{"formula": "Ti5WZn2(100) surface", "sg": "I4/mmm", "case": "6.8 Å thick layer", "xc": "r2SCAN", "calculated E_gap [eV]": 0.0}
{"formula": "Hf3Zr2SSe9", "sg": "Cm", "case": "2D form, 2-layer stack", "xc": "HSE12", "calculated E_gap [eV]": 1.4}
{"formula": "Ca5Ag(100) surface", "sg": "C2/m", "case": "12.1 Å thick layer", "xc": "PBEsol", "calculated E_gap [eV]": 0.0}
{"formula": "SrTiF6", "sg": "R-3m", "xc": "r2SCAN", "calculated E_gap [eV]": 4.9}
{"formula": "RuGa2", "sg": "Fddd", "xc": "HSE06", "calculated E_gap [eV]": 0.6, "expt.": "optical gap = 0.85 eV (298 K)"}
{"formula": "GaAl3As2Sb2", "sg": "P3m1", "case": "(11-20) surface, 10.4 Å film", "xc": "LAK", "calculated E_gap [eV]": 1.5}
{"formula": "LaCrF6(001) surface", "sg": "Fm-3m", "case": "4.2 Å thick layer", "xc": "HSE06", "calculated E_gap [eV]": 4.3}
{"formula": "ZnCdHg8S4Se6", "sg": "C222", "xc": "MN15", "calculated E_gap [eV]": 1.2}
{"formula": "NiPt", "case": "film with its surfaces parallel to the (001) planes, thickness ≈ 8 Å, Co substituted for the outermost Ni", "xc": "HSE06", "calculated E_gap [eV]": 0.0}
{"formula": "LaYInGa(110) surface", "sg": "F-43m", "case": "10.5 Å thick layer", "xc": "optB86b-vdW", "calculated E_gap [eV]": 0.0}
{"formula": "TiIr2RhAl4", "sg": "R-3m", "xc": "r2SCAN", "remark": "not the ground state", "calculated E_gap [eV]": 0.0}
{"formula": "CsAlH2(100) surface", "sg": "Cmcm", "case": "14.8 Å thick layer", "xc": "PBEsol", "calculated E_gap [eV]": 0.3}
{"formula": "PdSe6I2", "sg": "P-1", "case": "2D form, 2-layer stack", "xc": "HSE06+D3", "calculated E_gap [eV]": 1.9}
{"formula": "Fr2ScAgCl6(110) surface", "sg": "Fm-3m", "case": "14.7 Å thick layer", "xc": "HSE06", "calculated E_gap [eV]": 4.8}
{"formula": "Al12Co2Ni", "sg": "C2/m", "xc": "r2SCAN-L", "calculated E_gap [eV]": 0.0}
{"formula": "YbAuIn2", "sg": "Cmcm", "case": "(001) surface, 11.3 Å film", "xc": "HSE06", "calculated E_gap [eV]": 0.0}